Simulation summary

Compound; Case; Functional; Remark; log₁₀ gas permeability in mol·m/(m²·s·Pa), that cell, dilute limit, 25 °C; log₁₀ gas permeability in mol·m/(m²·s·Pa), that cell, dilute limit, 200 °C; log₁₀ gas permeability in mol·m/(m²·s·Pa), that cell, dilute limit, 400 °C; log₁₀ gas permeability in mol·m/(m²·s·Pa), that cell, dilute limit, 900 °C
non-crystalline SiO2; one Xe atom, at one supercell's bottleneck, ringed by 7 Si and 7 O atoms and centred 2.07 Å from the nearest atom of the empty host, with a closest Xe–O contact of 2.79 Å; transition-state theory on r2SCAN+rVV10; "not checked against measurements; a learned potential made the glass; uncertain by an order of magnitude or more; a real film may be far more permeable"; -60.9; -43.8; -35.1; -26.4